{"compound": "Sr6Cu3N5", "space_group": "P42mc", "system": "interstitial Mg", "method": "r2SCAN", "total magnetic moment of the cell with one extra Mg atom relative to the pristine cell [μB]": 0.00}